Computed values

Compound	Space group	Functional	Result
IrPtSn4	No. 123	GGA-PBEsol	C33 171.3 GPa; C44 37.31 GPa; Poisson's ratio (Hill) 0.357; isotropic aggregate VP 3.927 km s⁻¹; polycrystalline transverse sound velocity 1.851 km s⁻¹; θD^el 222.2 K
TaNbPd	No. 129	GGA-PBEsol	C33 302.9 GPa; C44 67.94 GPa; Poisson's ratio (Hill) 0.353; isotropic aggregate VP 4.855 km s⁻¹; polycrystalline transverse sound velocity 2.316 km s⁻¹; θD^el 304.3 K
Al2SiSe	I-42d	LDA	C33 98.32 GPa; C44 41.15 GPa; highest phonon frequency at q = 0 for the cell used in the calculation 470.9 1/cm; Poisson's ratio (Hill) 0.289; isotropic aggregate VP 6.102 km s⁻¹; polycrystalline transverse sound velocity 3.326 km s⁻¹
Pt8Sn	No. 139	GGA-PBEsol	C33 320.3 GPa; C44 79.81 GPa; Poisson's ratio (Hill) 0.386; isotropic aggregate VP 4.170 km s⁻¹; polycrystalline transverse sound velocity 1.795 km s⁻¹; θD^el 242.5 K
RuIrPd	No. 156	GGA-PBEsol	C33 521.6 GPa; C44 99.34 GPa; Poisson's ratio (Hill) 0.296; isotropic aggregate VP 5.551 km s⁻¹; polycrystalline transverse sound velocity 2.987 km s⁻¹; θD^el 412.4 K
MgYRh	No. 189	GGA-PBEsol	C33 111.8 GPa; C44 48.11 GPa; Poisson's ratio (Hill) 0.332; isotropic aggregate VP 4.715 km s⁻¹; polycrystalline transverse sound velocity 2.365 km s⁻¹; θD^el 290.7 K
RuRhNiAl3	P4mm	HSE	C33 382.1 GPa; C44 111.0 GPa; Poisson's ratio (Hill) 0.257
Mg2Sc3Ag	P4/mmm	HSE	C33 76.18 GPa; C44 57.66 GPa; Poisson's ratio (Hill) 0.235; isotropic aggregate VP 5.534 km s⁻¹; polycrystalline transverse sound velocity 3.256 km s⁻¹; θD^el 382.4 K